Simulation summary

SCAN gives Hg3BiSbS2Cl8 (Cm) (remark: doubtful: it includes the strain energy of another functional's geometry) a Hg₃Bi₂S₂Cl₈–Hg₃Sb₂S₂Cl₈ mixing energy (C2/m endmembers as reference) of 0.266 meV/atom.